According to ωB97M-V/SMD//B3LYP-D4, the second transition state in the aqueous cleavage of the Si-O bond of Si(OSiH3)2(OH)-OSiH3 (a cluster model of SiO2) by HF with H3O⁺ (3 further explicit waters, etchant at 1 mol/L, its parts already together, associative path; at this point: H transfer) has a Wiberg bond order between the central Si and the leaving O of 0.46, an intrinsic atomic orbital (IAO) charge on the Si center of 1.92 e and an intrinsic atomic orbital (IAO) charge of the departing oxygen of -0.91 e. According to r2SCAN+rVV10, the band of the Mo-O stretch of O bonded to Mo and Si (mixed with the Si-O stretch of O bonded to Mo and Si; one mode per cell) at the reacting site after the step O-MoCl4* + H2O → O-MoCl3(OH)* + HCl (earlier: MoCl5 binds at O-H and loses Cl as HCl) on hydroxylated (101) face of α-cristobalite SiO2 with 4.9 OH nm⁻² present as single silanols (1.6 nm² cell) (remark: such values missed their lab check in r2SCAN+rVV10; the product may have lower forms) has a ν̃_harm of 977 cm^-1 and an ω_harm (D in place of H) of 981 cm^-1.